* Mg3Zn3SSe5 (Cm): PET-MAD-S 1.6 (machine-learned potential) heat of formation -1.2 eV/atom
* KAgSiO3 (C2/c): MACE-MPA-0 (machine-learned potential) heat of formation -1.9 eV/atom
* Cd2Zn3S3Te2 (R3m): PBE heat of formation -0.5 eV/atom
* WReSe4 (Cm), isolated sheet, layer number N = 1: PBE+rVV10L (remark: doubtful: it includes the strain energy of another functional's geometry) heat of formation -0.3 eV/atom